[r2SCAN] Hf6PtSn2 (P-62m): Hf-5d N(EF) per eV per Hf atom = 0.73, Pt-5d N(EF) per eV per Pt atom = 0.16, Sn-5s N(EF) per eV per Sn atom = 0.009, Sn-5p N(EF) per eV per Sn atom = 0.18
[r2SCAN+rVV10] PaAcNa2Se4 (P2/m): Ac-6d N(EF) per eV per Ac atom = 0.23, Ac-5f N(EF) per eV per Ac atom = 0.032, Pa-6d N(EF) per eV per Pa atom = 0.62, Pa-5f N(EF) per eV per Pa atom = 1.12, Se-4p N(EF) per eV per Se atom = 0.032
[r2SCAN] PdLaGeSi2 (I4mm): La-5d N(EF) per eV per La atom = 0.19, La-4f N(EF) per eV per La atom = 0.093, Pd-4d N(EF) per eV per Pd atom = 0.10, Ge-4s N(EF) per eV per Ge atom = 0.018, Ge-4p N(EF) per eV per Ge atom = 0.19, Si-3p N(EF) per eV per Si atom = 0.18
[r2SCAN] Pt4Y2Ca3 (P21/c): Ca-3d N(EF) per eV per Ca atom = 0.27, Y-4d N(EF) per eV per Y atom = 0.63, Pt-5d N(EF) per eV per Pt atom = 0.10